Simulation summary

Q: What does DFT-PBEsol give for BaCaSb4O12 (P-31m) (remark: doubtful)?
A: The directional harmonic mean hole mass ⟨1/mh*⟩⁻¹ is 3.422 m_e.

Q: What does rSCAN give for the lead germanide PbGe3 (P3m1) (remark: without LO-TO splitting)?
A: The highest phonon wavenumber at q = 0 (without LO–TO splitting) is 253 cm⁻¹.